[RPBE//PBE0-D3(BJ)] gas-phase reaction cyclo[CH(SiI3)CHCHCHCH] → Cp + SiI3 (remark: not checked against measurements): Δ_rH(298 K) = 200.3 kJ mol⁻¹
[ωB97M-V//PBE0-D3(BJ)] gas-phase reaction SbH2(NEt2) → SbH3 + EtN=CHMe (remark: not checked against measurements): ΔH_rxn at 298 K = 48.5 kJ mol⁻¹, reaction free energy at 298 K and 1 bar = 0.0 kJ mol⁻¹, reaction free energy at 500 K and 1 bar = -34 kJ mol⁻¹, reaction free energy at 700 K and 1 bar = -68 kJ mol⁻¹
[r²SCAN-D4//ωB97X-D3(BJ)] gas-phase reaction MoCl5 + B(OH)(OSiH3)2 → Mo(OB(OSiH3)2)Cl4 + HCl, second reactant: a molecular model of boron's hydroxyl; surface modeled: silica (remark: not checked against measurements): Δ_rH(298 K) = -7.0 kJ mol⁻¹
[ωB97M(2)//PBE0-D3(BJ)] gas-phase reaction Al(OiPr)3 + H2O → Al(OH)(OiPr)2 + iPrOH (remark: not checked against measurements): ΔH_rxn at 298 K = 1.6 kJ mol⁻¹
[PBE0-D3(BJ)] gas-phase reaction As(OMe)3 + NH3 → As(NH2)(OMe)2 + MeOH (remark: not checked against measurements): ΔH_rxn at 298 K = 22.2 kJ mol⁻¹, reaction entropy at 298 K and 1 bar = 13 J/(mol K)
[CCSD(T)//ωB97X-D3(BJ)] gas-phase insertion reaction of SiH2 with TiI4 giving Ti(SiH2I)I3 (remark: the same calculation in ωB97M-V missed its lab check on transition metals' reaction enthalpies): Δ_rH(298 K) = -150.4 kJ mol⁻¹
[ωB97M(2)//PBE0-D3(BJ)] gas-phase reaction Al(CH3CH(CH2)CH3)F2 → AlHF2 + CH3C(CH2)CH3 (remark: not checked against measurements): Δ_rH(298 K) = 111.5 kJ mol⁻¹
[RPBE//PBE0-D3(BJ)] the gas-phase reaction AlH2(iPr-amd) → AlH(iPr-amd) + H, iPr-amd: N,N'-diisopropylacetamidinate (remark: not checked against measurements): Δ_rH(298 K) = 334.3 kJ mol⁻¹